First-principles data

Formula, Space group, Functional, Energy of formation [eV/atom], experiment
Sc4NbV3Si4, I-42m, MACE-MPA-0 (machine-learned potential), -0.64, -
InCu2, "I4/mmm, tetragonal", MACE-MPA-0 (machine-learned potential), 0.04, "InCu2 (η, P63/mmc): formation enthalpy -24 kJ/mol"